First-principles data

- Sr2Ir2CuSi3 (strontium iridium copper silicide) [Amm2], (010) surface plane, film 10.5 angstroms in thickness: r2SCAN density of states within about 0.2 eV of the Fermi energy 0.532 states/eV per atom
- HgP2 (mercury phosphide) [Pna21]: GAM harmonic average of the effective mass of holes over crystal directions 0.474 mₑ
- CaAu2 intermetallic [Imma], neutral vacancy on the Au sublattice (V_Au), Ca-rich environment, 24 atoms per supercell: PET-OMat-S (machine-learned potential) formation enthalpy -0.15 eV
- Ni2InGa2 intermetallic [P-3m1]: MACE-MPA-0 (machine-learned potential) V/N 15.8 Å^3/atom